Computed values

[AM05] CuMg (space group Pm-3m), +2.25% shear strain between [001] and [110]: lowest optical phonon at the zone centre (negative if imaginary) = 234.9 cm⁻¹